First-principles data

short-circuited thin-film capacitor of (001)-oriented P4mm BaTiO3 contacted by the RuO2 planes of two SrRuO3(001) electrodes, 17 cation planes thick, ending in BaO, cubic perovskite SrRuO3 strained to fit the film, abrupt single-domain model, planes counted from the interface that the polarization points away from
functional: r2SCAN+rVV10
remark: not checked against measurements
cation–anion polar displacement along the film normal in cation plane 1: 0.03 angstrom
cation–anion polar displacement along the film normal in cation plane 2: 0.08 angstrom
cation–anion polar displacement along the film normal in cation plane 3: 0.07 angstrom
cation–anion polar displacement along the film normal in cation plane 4: 0.08 angstrom
cation–anion polar displacement along the film normal in cation plane 5: 0.07 angstrom
cation–anion polar displacement along the film normal in cation plane 6: 0.08 angstrom